DFT results

Q: What does r²SCAN-D4//ωB97X-D3(BJ) give for the gas-phase dissociative ionization e⁻ + GeMe2(OMe) → GeMe2⁺ + OCH3 + 2 e⁻ (remark: not checked against measurements)?
A: The thermochemical threshold energy at 0 K is 10.41 eV.

Q: What does r²SCAN-D4//ωB97X-D3(BJ) give for F atom elimination from SOF upon gas-phase electron capture to leave the SO⁻ anion (remark: not checked against measurements)?
A: The thermochemical threshold energy at 0 K is 2.69 eV.

Task: estimate the B2GP-PLYP-D3(BJ)//ωB97X-D3(BJ) result for the gas-phase reaction e + YBr → Y⁺ + Br + 2e (remark: not checked against measurements; includes a large, rough spin-orbit shift; a ground state's spin is unsure).
Answer: thermochemical threshold energy at 0 K 10.78 eV

Q: What does CCSD(T)//ωB97X-D3(BJ) give for the gas-phase dissociative ionization e⁻ + SiCl3I → SiCl2I + Cl⁺ + 2 e⁻ (remark: not checked against measurements)?
A: The thermochemical threshold energy at 0 K is 17.44 eV.

Q: What does B2GP-PLYP-D3(BJ)//ωB97X-D3(BJ) give for dissociative ionization of gaseous HfO(OH) by electron impact to give HfO + OH⁺ + 2 e⁻ (remark: not checked against measurements)?
A: The thermochemical threshold energy at 0 K is 17.62 eV.

Q: What does B2GP-PLYP-D3(BJ)//ωB97X-D3(BJ) give for the gas-phase dissociative ionization e⁻ + CF2=CFCH=CH2 → CF2CFCHCH + H⁺ + 2 e⁻ (parent molecule: 1,1,2-trifluoro-1,3-butadiene) (remark: this method's mean absolute error is over its lab check's limit)?
A: The thermochemical threshold energy at 0 K is 18.39 eV.

Q: What does CCSD(T)//ωB97X-D3(BJ) give for the gas-phase dissociative ionization e⁻ + InMeF → InF + CH3⁺ + 2 e⁻ (remark: not checked against measurements)?
A: The thermochemical threshold energy at 0 K is 10.24 eV.

Q: What does r²SCAN-D4//ωB97X-D3(BJ) give for O atom elimination from RuO2H upon gas-phase electron capture to leave the Ru(O)H⁻ anion (remark: not checked against measurements; a ground state's spin is unsure)?
A: The thermochemical threshold energy at 0 K is 4.08 eV.

Task: estimate the PBE0-D3(BJ)//ωB97X-D3(BJ) result for the gas-phase dissociative ionization e⁻ + ZnH(NMe2) → Zn(NMe2)⁺ + H + 2 e⁻ (remark: not checked against measurements).
Answer: thermochemical threshold energy at 0 K 10.48 eV

Task: estimate the ωB97M-V//ωB97X-D3(BJ) result for the gas-phase ion-pair formation e⁻ + C2H5I → CH3CHI⁺ + H⁻ + e⁻ (parent molecule: iodoethane) (remark: not checked against measurements).
Answer: thermochemical threshold energy at 0 K 11.02 eV

Q: What does r²SCAN-D4//ωB97X-D3(BJ) give for the gas-phase electron-impact dissociative ionization e + TiCl4(OH2) → TiCl4⁺ + H2O + 2e (remark: not checked against measurements)?
A: The thermochemical threshold energy at 0 K is 11.43 eV.

Task: estimate the r²SCAN-D4//ωB97X-D3(BJ) result for the gas-phase ion-pair formation e⁻ + Nb(OMe) → Nb⁺ + OCH3⁻ + e⁻ (remark: not checked against measurements; an atom's spin-orbit lowering may be too small).
Answer: thermochemical threshold energy at 0 K 9.76 eV

Q: What does r²SCAN-D4//ωB97X-D3(BJ) give for the gas-phase dissociative electron attachment e⁻ + Mo(EtCp)H2 → MoH2⁻ + EtCp (remark: not checked against measurements)?
A: The thermochemical threshold energy at 0 K is 2.24 eV.

Task: estimate the PBE0-D3(BJ)//ωB97X-D3(BJ) result for electron-impact cracking of AlFCl gas to AlCl⁺ + F + 2e⁻ (remark: not checked against measurements).
Answer: thermochemical threshold energy at 0 K 13.73 eV

Task: estimate the r²SCAN-D4//ωB97X-D3(BJ) result for the gas-phase dissociative ionization e⁻ + WOCl4(NCMe) → WOCl3(NCMe)⁺ + Cl + 2 e⁻ (NCMe: acetonitrile) (remark: not checked against measurements).
Answer: thermochemical threshold energy at 0 K 10.01 eV

Q: What does CCSD(T)//ωB97X-D3(BJ) give for F⁺ fragment ion production via e⁻ + SiF(OSiH3) → Si(OSiH3) + F⁺ + 2e⁻ in the gas phase (remark: not checked against measurements)?
A: The thermochemical threshold energy at 0 K is 23.88 eV.